Simulation summary

Compound  System  Method  Remark  Result
OH adsorbed on CsCl-type RuSi(110) with Ru/Si termination  -  optB88-vdW//rev-vdW-DF2  the same calculation in rev-vdW-DF2 missed its lab check  formation energy (against H2O(g) and H2(g)) -0.59 eV
*Al(C$_{2}$H$_{5}$)$_{3}$ decomposition to *Al(C$_{2}$H$_{5}$)$_{2}$ + *C$_{2}$H$_{5}$ over the Al-terminated (001) facet of θ-phase CuAl$_{2}$ with acetylacetonate (acac) preadsorbed at 2.2 nm⁻²  1.83 nm² cell, acac: acetylacetonate  RPBE//rev-vdW-DF2  the layer has a lower arrangement that the search missed; the surface itself rearranges; the layer rearranges into a higher form than its reference, and a lower one may exist; only an estimate, as no saddle converged; it binds differently on the clean surface; the clean surface's cell may differ in width  energy of the transition state less that on the clean surface, both relative to the gas 1.90 eV